Q: What does r²SCAN give for RuSi (ruthenium monosilicide) (Pm3̄m) (uniaxial tension along [111] superimposed on a constant hydrostatic tensile stress of 2 GPa, other stress components relaxed, stress and strain relative to the hydrostatic state) (remark: not checked against measurements; in r2SCAN an instability sets in before the peak)?
A: The ideal tensile strength (ITS, first local maximum in true stress) is 20.3 GPa and the engineering strain corresponding to the ideal tensile strength is 22.5 %.